Simulation summary

kesterite Cu2ZnSnSe4 in I-4, Sb substituting for Sn, 1 in 4 by PBEsol -> calculated energy of the lowest unoccupied state relative to the highest occupied state 0.000 eV
zinc silicate in I-42d, no. 122 by HSE06@PBE -> calculated widest gap in the density of states around EF 4.711 eV, calculated energy of the lowest unoccupied state relative to the highest occupied state 4.711 eV [lab value: Zn2SiO4 (willemite, R-3): band gap 5.4 eV]